Compound  System  Theory  new Si–O bond length in the product [Å]
H-terminated Si(110) with one H per top-layer Si atom  etch step (*Si)(*SiH)Si(OH)2 + OH(g) → (*SiH)Si(OH)3 + *Si• (OH• breaking the Si-Si back bond; once the site has reacted with 1 H2O), lateral cell area of 1.25 nm²  r²SCAN+rVV10  1.64